First-principles data

Q: What does PBE0-D3(BJ) on r2SCAN+rVV10 geometries give for the reaction Si-O + HBr → Si-Br + H-O of one molecule with one Si-O bond in non-crystalline MgSiO₃ (for one 1.64 Å Si–O bond chosen for a low-energy transition state, attacked Si bonded to 4 O, leaving O bonded to 1 Si and 2 Mg at 116° and 134° to that bond) (remark: barely checked against measurements; a learned potential made the glass; other bonds change too; probably about 0.2 eV too low, to judge by coupled cluster on molecules; the search is unsure in glasses with a metal; the highest of 2 saddles; a higher saddle may lie on the way)?
A: The transition-state energy relative to the gas-phase molecule and pristine glass is 0.95 eV.

Q: What does r2SCAN on r2SCAN+rVV10 geometries give for the reaction S-S + H2 → S-H + H-S of one molecule with one S-S bond in non-crystalline GeS₂ (lowest obtained in a survey of bonds of the same type) (remark: barely checked against measurements; a learned potential made the glass; probably about 0.2 eV too low, to judge by coupled cluster on molecules)?
A: The transition-state energy relative to the gas-phase molecule and pristine glass is 2.07 eV.

Task: estimate the PBE0-D3(BJ) on r2SCAN+rVV10 geometries result for the reaction Si-CH3 + CH3OH → Si-OCH3 + CH4 of one molecule with one Si-CH3 bond in p-OSG (SiCOH) with 2 CH3 per 3 Si (cell composition Si₂₇C₁₈O₄₅H₅₄) (at one 1.85 Å Si–C linkage selected for a low-energy final state, target Si bonded to 3 O and 1 C, leaving C to 3 H and 1 Si, with Si–C–X angles of 111°, 111° and 112°) (remark: barely checked against measurements; the glass is a bond-switching model; probably about 0.2 eV too low, to judge by coupled cluster on molecules).
Answer: transition-state energy relative to the gas-phase molecule and pristine glass 1.95 eV and reaction barrier measured from the molecule's most stable state beside the bond 2.37 eV

Task: estimate the r2SCAN on r2SCAN+rVV10 geometries result for the reaction Al-O + H2 → Al-H + H-O of one molecule with one Al-O bond in non-crystalline Al₃O₃N (for a single 1.74 Å bond selected for its low transition-state energy, attacked Al coordinated by 3 O and 1 N, leaving O by 3 Al at 117° and 126° to that bond) (remark: barely checked against measurements; a learned potential made the glass; probably about 0.2 eV too low, to judge by coupled cluster on molecules; the search is unsure in glasses with a metal; the attacked bond doesn't fully break).
Answer: transition-state energy relative to the gas-phase molecule and pristine glass 1.42 eV and reaction barrier measured from the molecule's most stable state beside the bond 0.72 eV

Q: What does r2SCAN on r2SCAN+rVV10 geometries give for the reaction Zn-O + H2O → Zn-OH + H-O of one molecule with one Zn-O bond in non-crystalline ZnSnO₃ (for one 2 Å Zn–O bond chosen for a low-energy transition state, attacked Zn bonded to 4 O, leaving O bonded to 2 Zn and 1 Sn at 97° and 125° to that bond) (remark: barely checked against measurements; a learned potential made the glass; other bonds change too; probably about 0.2 eV too low, to judge by coupled cluster on molecules; the search is unsure in glasses with a metal; includes a lasting rearrangement of the glass)?
A: The transition-state energy relative to the gas-phase molecule and pristine glass is 0.40 eV.

Q: What does ωB97M-V//r2SCAN+rVV10 give for the reaction O-H* + Ti(NMe2)4 → O-Ti(NMe2)3* + HNMe2 (first ligand exchange) on hydroxylated bixbyite Y2O3(111), with 3.1 bridging OH per nm² (1.94 nm² cell) (remark: r2SCAN+rVV10 missed its lab check on barriers; a higher saddle may lie on the way)?
A: The energy of the transition state above the separated reactants is -1.04 eV and the backward barrier from the adsorbed products is 1.52 eV.

Task: estimate the r2SCAN+rVV10 result for the reaction Ge-Se + HF → Ge-F + H-Se of one molecule with one Ge-Se bond in non-crystalline GeSe (one Ge–Se–Ge linkage of 113° picked for low TS energy, reacting bond 2.37 Å, with 2 Se and 2 Ge on the attacked Ge and 2 Ge on the leaving Se) (remark: barely checked against measurements; a learned potential made the glass; other bonds change too; probably about 0.2 eV too low, to judge by coupled cluster on molecules; the highest of 2 saddles; the attacked bond doesn't fully break).
Answer: transition-state energy relative to the gas-phase molecule and pristine glass 0.19 eV and reaction barrier measured from the molecule's most stable state beside the bond 0.57 eV

Task: estimate the PBE0-D3(BJ) on r2SCAN+rVV10 geometries result for the reaction Se-Se + HCl → Se-Cl + H-Se of one molecule with one Se-Se bond in non-crystalline As₂Se₃ (lowest obtained in a survey of bonds of the same type) (remark: barely checked against measurements; a learned potential made the glass; probably about 0.2 eV too low, to judge by coupled cluster on molecules).
Answer: transition-state energy relative to the gas-phase molecule and pristine glass 0.70 eV

Q: What does r2SCAN on r2SCAN+rVV10 geometries give for the reaction Si-O + NH3 → Si-NH2 + H-O of one molecule with one Si-O bond in amorphous TiSi2O6 (lowest found in a search over such bonds) (remark: barely checked against measurements; a learned potential made the glass; probably about 0.2 eV too low, to judge by coupled cluster on molecules; the search is unsure in glasses with a metal)?
A: The transition-state energy relative to the gas-phase molecule and pristine glass is 0.06 eV.

Q: What does rev-vdW-DF2 on r2SCAN+rVV10 geometries give for the reaction Si-H + H2 → Si-H + H2 of one molecule with one Si-H bond in Si₅₂N₅₆H₁₆ model of Si-rich a-SiN:H with 13% hydrogen content (at one 1.49 Å bond picked for a low transition state, with the attacked Si bonded to 1 H, 2 N and 1 Si, and the leaving H to 1 Si) (remark: barely checked against measurements; the glass is a bond-switching model; other bonds change too; probably about 0.2 eV too low, to judge by coupled cluster on molecules)?
A: The transition-state energy relative to the gas-phase molecule and pristine glass is 1.83 eV and the reaction barrier measured from the molecule's most stable state beside the bond is 1.95 eV.

Q: What does r2SCAN+rVV10 give for the reaction Si-N + H2S → Si-SH + H-N of one molecule with one Si-N bond in amorphous SiOCN with 11 at.% H (Si₄₀O₄₀N₁₈C₁₀H₁₄ model) (for one typical Si–N bond of length 1.74 Å, Si bound to 2 O and 2 N, departing N bound to 3 Si, Si–N–Si angles of 107° and 124° to this bond) (remark: barely checked against measurements; the glass is a bond-switching model; probably about 0.2 eV too low, to judge by coupled cluster on molecules)?
A: The transition-state energy relative to the gas-phase molecule and pristine glass is 2.14 eV and the reaction barrier measured from the molecule's most stable state beside the bond is 2.74 eV.

Q: What does r2SCAN on r2SCAN+rVV10 geometries give for the reaction Si-O + HBr → Si-Br + H-O of one molecule with one Si-O bond in amorphous Si₂₈B₆P₄O₇₅ (BPSG, 3 B : 2 P : 14 Si) (mean from a sample of 3 typical bonds) (remark: barely checked against measurements; the glass is a bond-switching model; probably about 0.2 eV too low, to judge by coupled cluster on molecules; at some sites the attacked bond doesn't fully break)?
A: The transition-state energy relative to the gas-phase molecule and pristine glass is 2.04 eV and the reaction barrier measured from the molecule's most stable state beside the bond is 2.06 eV.

Task: estimate the r2SCAN on r2SCAN+rVV10 geometries result for the reaction Si-O + HBr → Si-Br + H-O of one molecule with one Si-O bond in silicon oxycarbide (amorphous, 9 at% C, 0 at% H, model formula Si₄₂C₁₀O₆₄) (at a typical Si–O–Si linkage of 131°, breaking bond 1.67 Å, target Si bonded to 3 O and 1 C, leaving O to 2 Si) (remark: barely checked against measurements; the glass is a bond-switching model; probably about 0.2 eV too low, to judge by coupled cluster on molecules).
Answer: transition-state energy relative to the gas-phase molecule and pristine glass 2.35 eV and reaction barrier measured from the molecule's most stable state beside the bond 2.60 eV

Q: What does RPBE//r2SCAN+rVV10 give for the etch step (*O)3SiCl + HCl(g) + H2O(g) → (*O)2SiCl2 + *OH + H2O(g) (HCl breaking the Si-O back bond, with H2O as the proton's relay) on OH-terminated SiO₂(101) (α-cristobalite, single silanols, 4.9 OH nm⁻²) (cell area 1.63 nm²) (remark: r2SCAN+rVV10 missed its lab check on barriers; a higher saddle may lie on the way; a lower path may exist)?
A: The ΔETS vs. isolated reactants is 1.96 eV and the backward barrier from the surface-bound products is 0.55 eV.

Task: estimate the HSE06-D3(BJ)//r2SCAN+rVV10 result for the etch step (*Ge)2(*GeBr)GeBr + Cl(g) → (*Ge)2GeBrCl + *GeBr• (Cl• breaking the Ge-Ge dimer bond) on Ge(100)-(2×1) surface with every surface dimer terminated by one Br per atom (1.28 nm² supercell) (remark: this method missed its lab check on barriers; a barrierless path may exist; semilocal DFT tends to lower or remove radicals' barriers; without the halogen atom's spin-orbit coupling).
Answer: ΔETS (relative to the separated reactants) -1.14 eV

Q: What does PBE0-D3(BJ) on r2SCAN+rVV10 geometries give for the reaction Sr-O + H2 → Sr-H + H-O of one molecule with one Sr-O bond in non-crystalline SrTiO₃ (single 2.54 Å bond chosen for low ETS, 7 O around the attacked Sr, 1 Ti and 3 Sr around the leaving O, whose other bonds make 100°, 104° and 146° with this one) (remark: barely checked against measurements; a learned potential made the glass; other bonds change too; probably about 0.2 eV too low, to judge by coupled cluster on molecules; the search is unsure in glasses with a metal; reducing the cations instead may be far more favourable; the attacked bond doesn't fully break)?
A: The transition-state energy relative to the gas-phase molecule and pristine glass is 0.14 eV.

Q: What does RPBE//r2SCAN+rVV10 give for the etch step I(g) → I (on its neighbour Si and a further Si), with the surface's Si-Si parted (the first reaction of I• near the Si-Si back bond of (*Si)2(*SiH)SiI) on Si(100)-(2×1) surface with every surface dimer terminated by one H per atom (1.18 nm² supercell) (remark: r2SCAN+rVV10 missed its lab check on barriers; a barrierless path may exist; a lower path may exist; another bond may react more easily; semilocal DFT tends to lower or remove radicals' barriers; the saddle may be that of another motion; without the halogen atom's spin-orbit coupling)?
A: The ΔETS (relative to the separated reactants) is 0.36 eV.

Q: What does rev-vdW-DF2 on r2SCAN+rVV10 geometries give for the reaction W-O + H2 → W-H + H-O of one molecule with one W-O bond in non-crystalline WO₃ (at one 1.7 Å bond picked for a low product, with the attacked W bonded to 4 O, and the leaving O to 1 W) (remark: barely checked against measurements; a learned potential made the glass; its cells are open ones, with large voids; probably about 0.2 eV too low, to judge by coupled cluster on molecules; the search is unsure in glasses with a metal; reducing the cations instead may be far more favourable; the attacked bond doesn't fully break)?
A: The transition-state energy relative to the gas-phase molecule and pristine glass is 1.36 eV and the reaction barrier measured from the molecule's most stable state beside the bond is 1.41 eV.

Task: estimate the rev-vdW-DF2 on r2SCAN+rVV10 geometries result for the reaction Hf-O + H2S → Hf-SH + H-O of one molecule with one Hf-O bond in non-crystalline HfO₂ (one scissile bond of 2.08 Å chosen for a low-energy transition state and product, 6 O around the attacked Hf, 3 Hf around the leaving O at 106° and 147° to the scissile bond) (remark: barely checked against measurements; a learned potential made the glass; other bonds change too; probably about 0.2 eV too low, to judge by coupled cluster on molecules; the search is unsure in glasses with a metal; the highest of 2 saddles; the attacked bond doesn't fully break; a higher saddle may lie on the way).
Answer: transition-state energy relative to the gas-phase molecule and pristine glass 1.80 eV and reaction barrier measured from the molecule's most stable state beside the bond 1.33 eV

Q: What does rev-vdW-DF2 on r2SCAN+rVV10 geometries give for the reaction Nb-O + H2S → Nb-SH + H-O of one molecule with one Nb-O bond in non-crystalline Nb₂O₅ (mean from a sample of 2 typical bonds) (remark: barely checked against measurements; a learned potential made the glass; probably about 0.2 eV too low, to judge by coupled cluster on molecules; the search is unsure in glasses with a metal; many such bonds gave no path; the molecule may have easier ways to react; at some sites the attacked bond doesn't fully break)?
A: The transition-state energy relative to the gas-phase molecule and pristine glass is 0.91 eV.

Task: estimate the r2SCAN+rVV10 result for the reaction Ge-Se + H2S → Ge-SH + H-Se of one molecule with one Ge-Se bond in amorphous GeSe2 (at one 2.44 Å bond picked for a low transition state, with the attacked Ge bonded to 2 Se, and the leaving Se to 2 Ge at an angle of 94° to the bond) (remark: barely checked against measurements; a learned potential made the glass; probably about 0.2 eV too low, to judge by coupled cluster on molecules; the attacked bond doesn't fully break).
Answer: transition-state energy relative to the gas-phase molecule and pristine glass 0.40 eV and reaction barrier measured from the molecule's most stable state beside the bond 0.52 eV

Q: What does PBE0-D3(BJ) on r2SCAN+rVV10 geometries give for the reaction Si-Si + H2S → Si-SH + H-Si of one molecule with one Si-Si bond in amorphous SiC:H dielectric whose H atomic fraction is 42% (represented by Si₄₀C₄₄H₆₀) (at one 2.21 Å bond picked for a low transition state, with the attacked Si bonded to 1 H, 2 C and 1 Si, and the leaving Si to 3 C and 1 Si at angles of 88°, 100° and 115° to the bond) (remark: barely checked against measurements; the glass is a bond-switching model; other bonds change too; probably about 0.2 eV too low, to judge by coupled cluster on molecules; the attacked bond doesn't fully break)?
A: The transition-state energy relative to the gas-phase molecule and pristine glass is 1.04 eV and the reaction barrier measured from the molecule's most stable state beside the bond is 1.13 eV.

Q: What does r2SCAN on r2SCAN+rVV10 geometries give for the reaction Si-O + HBr → Si-Br + H-O of one molecule with one Si-O bond in amorphous La2Si2O7 (at one 1.66 Å bond picked for a low transition state, with the attacked Si bonded to 4 O, and the leaving O to 2 Si at an angle of 123° to the bond) (remark: barely checked against measurements; a learned potential made the glass; other bonds change too; probably about 0.2 eV too low, to judge by coupled cluster on molecules; the search is unsure in glasses with a metal; the highest of 2 saddles)?
A: The transition-state energy relative to the gas-phase molecule and pristine glass is 1.67 eV.

Task: estimate the PBE0-D3(BJ) on r2SCAN+rVV10 geometries result for the reaction Zr-O + HBr → Zr-Br + H-O of one molecule with one Zr-O bond in non-crystalline ZrO₂ (attack on Zr bonded to 7 O, cleaving one typical 2.18 Å bond to O that links 3 Zr, at 102° and 103° to that bond) (remark: barely checked against measurements; a learned potential made the glass; other bonds change too; probably about 0.2 eV too low, to judge by coupled cluster on molecules; the search is unsure in glasses with a metal; the attacked bond doesn't fully break).
Answer: transition-state energy relative to the gas-phase molecule and pristine glass 3.96 eV and reaction barrier measured from the molecule's most stable state beside the bond 0.14 eV

Q: What does rev-vdW-DF2 on r2SCAN+rVV10 geometries give for the reaction Si-OH + HBr → Si-Br + H2O of one molecule with one Si-OH bond in amorphous SiO2 with one OH group to six Si (modelled as Si36O75H6) (at one 1.62 Å bond picked for a low transition state, with the attacked Si bonded to 4 O, and the leaving O to 1 H and 1 Si at an angle of 124° to the bond) (remark: barely checked against measurements; the glass is a bond-switching model; probably about 0.2 eV too low, to judge by coupled cluster on molecules)?
A: The transition-state energy relative to the gas-phase molecule and pristine glass is 0.78 eV and the reaction barrier measured from the molecule's most stable state beside the bond is 0.72 eV.

Task: estimate the rev-vdW-DF2//r2SCAN+rVV10 result for the reaction Al-N-H* + TaCl5 → Al-N-TaCl4* + HCl (next cycle's ligand exchange; following N-H* + AlMe3 → N-AlMe2* + CH4 and then N-AlMe2* + NH3 → N-AlMe(NH2)* + CH4 and then N-AlMe(NH2)* + NH3 → N-Al(NH2)2* + CH4; the grafted Al is bonded to one N and two NH2 of the surface) on β-Si3N4(0001) with 6.0 NH2 and 6.0 NH per nm² (1.50 nm² cell) (remark: r2SCAN+rVV10 missed its lab check on barriers; a higher saddle may lie on the way).
Answer: ΔETS (vs. separated reactants) -1.37 eV and reverse barrier from an intermediate 0.23 eV

Q: What does rev-vdW-DF2 on r2SCAN+rVV10 geometries give for the reaction Hf-O + HBr → Hf-Br + H-O of one molecule with one Hf-O bond in non-crystalline Hf₂Si₂O₅N₂ (lowest obtained in a survey of bonds of the same type) (remark: barely checked against measurements; a learned potential made the glass; probably about 0.2 eV too low, to judge by coupled cluster on molecules; the search is unsure in glasses with a metal; the molecule may have easier ways to react; the attacked bond doesn't fully break)?
A: The transition-state energy relative to the gas-phase molecule and pristine glass is 0.68 eV.

Task: estimate the PBE0-D3(BJ) on r2SCAN+rVV10 geometries result for the reaction Ge-O + HBr → Ge-Br + H-O of one molecule with one Ge-O bond in amorphous GeO2 (lowest found in a search over such bonds) (remark: barely checked against measurements; a learned potential made the glass; probably about 0.2 eV too low, to judge by coupled cluster on molecules; the attacked bond doesn't fully break; a higher saddle may lie on the way).
Answer: transition-state energy relative to the gas-phase molecule and pristine glass 0.05 eV

Task: estimate the PBE0-D3(BJ) on r2SCAN+rVV10 geometries result for the reaction Zr-O + H2 → Zr-H + H-O of one molecule with one Zr-O bond in non-crystalline Zr₂Al₂O₇ (lowest obtained in a survey of bonds of the same type) (remark: barely checked against measurements; a learned potential made the glass; probably about 0.2 eV too low, to judge by coupled cluster on molecules; the search is unsure in glasses with a metal).
Answer: transition-state energy relative to the gas-phase molecule and pristine glass 0.92 eV